Computed values

Within r2SCAN+rVV10, Ga7 Se10 in #155 is found to have a me* of 0.73 mₑ.
Ag1 Na1 Rb2 Se2 in #72 was studied in r2SCAN+rVV10, where its me* equals 0.24 mₑ.
Cs4 F12 Mg3 Pb1 in #166 was studied in r2SCAN meta-GGA, where its me* equals 1.10 mₑ.
Within r2SCAN+U, Ba2 Mg1 O14 Si4 V2 in #1 is found to have a me* of 37.00 mₑ.
MgScVO4 in C2/m was studied in r2SCAN+U, where its me* equals 22.00 mₑ.
Li3 Mn1 S8 Y3 in #166 was studied in r2SCAN meta-GGA, where its me* equals 0.94 mₑ.
Sr2InGaS5 in Cmc21 was studied in r2SCAN meta-GGA, where its me* equals 0.46 mₑ.
ScPSe3S in P-1 was studied in r2SCAN+rVV10, where its me* equals 0.92 mₑ.
Within r2SCAN meta-GGA, NASICON-type Ti4Sn(PO4)6 is found to have a me* of 17.00 mₑ.
Within r2SCAN meta-GGA, F12 Mg3 Sn1 Tl4 in #229 is found to have a me* of 0.50 mₑ.
Ba1 Cl6 Mn1 in #15 was studied in r2SCAN+U+rVV10, where its me* equals 1.60 mₑ.
Ge7 N10 Sr1 in #7 was studied in r2SCAN meta-GGA, where its me* equals 0.29 mₑ.